Calculated properties

ordered InAs0.5P0.5 (P4/mmm), 1/1 superlattice | MACE-MPA-0 (machine-learned potential) | ΔH_f: 0.0 eV/atom